Calculated properties

Task: estimate the HSE06-D3(BJ)//r2SCAN+rVV10 result for the etch reaction SnF4(s) + 2 THF(g) → SnF4(THF)2(g) of bulk SnF4 in I4/mmm (remark: only r2SCAN+rVV10 has a lab check's verdict).
Answer: overall reaction energy per atom removed -0.11 eV

Task: estimate the RPBE//r2SCAN+rVV10 result for the reaction Zr* + 4 F* + 4 CH4(g) → Zr vacancy + Zr(CH3)4(g) + 4 HF(g) at a top Zr atom (originally bonded to 6 F; already out on the surface, 6.4 Å from its lattice site) on fluorinated monoclinic ZrO2(-111), with 18.0 F per nm² (in a rebuilt form of the surface, 1.33 nm² cell) (remark: r2SCAN+rVV10 missed its lab check on which materials etch; the surface has many rebuilt forms, and lower ones may exist; the surface is metastable, as it has a lower form).
Answer: overall reaction energy per atom removed 10.67 eV

Q: What does HSE06-D3(BJ)//r2SCAN+rVV10 give for the etch reaction LaCl3(s) + H2O(g) → LaCl2(OH)(g) + HCl(g) of bulk solid LaCl₃ in P63/m (remark: only r2SCAN+rVV10 has a lab check's verdict)?
A: The overall reaction energy per atom removed is 4.22 eV.